Computed values

compound & system & functional & remark & shortest bond from adsorbate Si to surface Ru [Å] & shortest bond from adsorbate H to surface Ru [Å] & shortest bond from adsorbate Si to surface Si [Å] & longest Si-H bond length within the adsorbate [Å] & Si-Si bond length within the adsorbate [Å] \\
\hline
SiH$_{3}$SiH$_{2}$SiH$_{2}$ adsorbed on the Ru/Si-terminated (110) facet of RuSi with CsCl-type structure at an Cl precoverage of 7.2 per nm² & slab area 0.97 × 10⁻¹⁴ cm² per cell & rev-vdW-DF2 & the surface itself rearranges; the layer rearranges into a higher form than its reference, and a lower one may exist & 2.49 & 1.67 & 2.88 & 1.76 & 2.39 \\